DFT results

At the r2SCAN level, Ca4Ni3C5 in C2/m shows a volume per atom of 16 Å^3/atom.